Calculated properties

[PBEsol] CaLa3Pd12 in P4/mmm, no. 123: DOS within ~0.4 eV of E_F = 0.513 states/eV per atom